Computed values

r2SCAN+rVV10 predicts that CsLiTe (P4/nmm) has a net magnetic moment μ of 0.00 μB/atom. G0W0@r2SCAN (with r2SCAN's spin-orbit coupling added) gives MgSe (Cmcm) a theoretical minimum direct band gap (G0W0+SOC) of 3.49 eV and a theoretical difference between the direct and fundamental band gaps (G0W0+SOC) of 0.00 eV.